r²SCAN predicts that antifluorite Rb2O (Fm-3m) has a rigidity modulus of 11 GPa and an elastic modulus (E) of 28 GPa.
r²SCAN gives TiFeNi₆ (P4/mmm) a rigidity modulus of 104 GPa and an elastic modulus (E) of 268 GPa.
r²SCAN gives WC-type HfS a rigidity modulus of 101 GPa and an elastic modulus (E) of 250 GPa.
r²SCAN predicts that NiAs-type TiSb (P63/mmc) has a rigidity modulus of 47.5 GPa and an elastic modulus (E) of 122 GPa.
r2SCAN+rVV10 gives Rb₂LiSb (Cmcm) a rigidity modulus of 7 GPa and an elastic modulus (E) of 19 GPa.
r2SCAN+U gives KAgNi2F6 (P4/mmm) a rigidity modulus of 41 GPa and an elastic modulus (E) of 107 GPa.
r2SCAN+rVV10 gives cubic perovskite CsSrCl₃ a rigidity modulus of 12 GPa and an elastic modulus (E) of 31 GPa.
r2SCAN+U gives MgMoO3 (Pnma) a rigidity modulus of 86 GPa and an elastic modulus (E) of 225 GPa.
r2SCAN+rVV10 gives Ra₅Bi₂O₂ (P4/mmm) a rigidity modulus of 15 GPa and an elastic modulus (E) of 40 GPa.
r2SCAN+rVV10 gives Mg₂ZnAs₂ (P3m1) a rigidity modulus of 32 GPa and an elastic modulus (E) of 83 GPa.
r²SCAN gives LiFeP (P4/nmm) (no spin) a rigidity modulus of 55.9 GPa and an elastic modulus (E) of 137 GPa.
r²SCAN gives Mg₂SeS (R3̄m) a rigidity modulus of 51 GPa and an elastic modulus (E) of 124 GPa.